Simulation summary

a shorted capacitor of polar (Pca21) Hf0.5Zr0.5O2 (001) between Mo(110) electrodes, 8 cation planes thick, ordered alloy, at +2% biaxial strain, bcc Mo strained to fit the film, abrupt single-domain model, polarization counted from cubic fluorite; LDA on r²SCAN+rVV10 geometries (remark: the same calculation in r2SCAN+rVV10 missed its lab check; includes any change in the interface's bonding); change in electron Schottky barrier height on polarization reversal (P away from minus toward the electrode): 0.09 eV